First-principles data

compound	symmetry	system	theory	remark	result
SnHfO4(010) surface	#30	4.9 Å film	vdW-DF-C09	doubtful: it includes the strain energy of another functional's geometry	surface energy 2.16 J/m2
InGa2SbBi2	#156	neutral Bi_In, 24-atom cell, from the pure elements	DFT-LDA	doubtful: it includes the strain energy of another functional's geometry	formation energy 0.94 eV
W2GeSi3	#10	neutral Si_Ge, 24-atom cell	DFT-LDA	-	density of states within about 0.4 eV of the Fermi level 0.159 states/eV per atom
BiGaSr6O2	#123	-	DFT (r2SCAN)	-	formation energy -1.59 eV/atom
CoFe2(110) surface	#67	5.8 Å film	DFT (PBE)	-	net magnetic moment 2.43 μB/atom
InAgSe2	#129	-	PET-OMat-S (machine-learned potential)	-	lowest optical phonon at the zone centre (negative if imaginary) 25.02 cm⁻¹
Al2PAs	#8	Cd_Al (next to 1 As and 3 P), under -3.6% of biaxial strain in the (11-20) plane ({110} on the underlying cubic axes), 1 in 18	DFT-LDA	-	calculated widest gap near the Fermi level 0.656 eV; calculated gap between filled and empty levels 0.000 eV
Ni3P2Cl2	#12	-	PET-OMat-S (machine-learned potential)	-	lowest optical phonon at the zone centre (negative if imaginary) -47.85 cm⁻¹